r2SCAN run on D03-ordered triiron aluminide finished: net spin moment = 1.85 Bohr magnetons per atom [measured: saturation moment per atom 1.3 μB]
HSEsol run on La2Zr2O7 in Fd-3m finished: net spin moment = 0.00 Bohr magnetons per atom
vdW-DF3-opt2 run on Ba2Sn in Pnma finished: net spin moment = 0.00 Bohr magnetons per atom
HSE06 run on F6HfNi in Fm-3m (remark: the magnetic order is undecided) finished: net spin moment = 0.00 Bohr magnetons per atom
r2SCAN run on RePd in P4/mmm finished: net spin moment = 0.00 Bohr magnetons per atom
r2SCANh run on Ge2S6Si in Ibam finished: net spin moment = 0.00 Bohr magnetons per atom
r2SCAN+rVV10 run on Cu2In2S5Zn in Cm finished: net spin moment = 0.00 Bohr magnetons per atom
HSE06 run on BaDy2PdO5 in P4/mbm (remark: 4f moments left out) finished: net spin moment = 0.00 Bohr magnetons per atom
r2SCAN+rVV10 run on S3SeZn4 in Pmm2 finished: net spin moment = 0.00 Bohr magnetons per atom
r2SCAN+U run on KNiAlF6 in Imma finished: net spin moment = 0.00 Bohr magnetons per atom
optB86b-vdW run on LiSb2Te4 in R-3m finished: net spin moment = 0.00 Bohr magnetons per atom
r2SCAN run on Hf4NiIr in F-43m finished: net spin moment = 0.00 Bohr magnetons per atom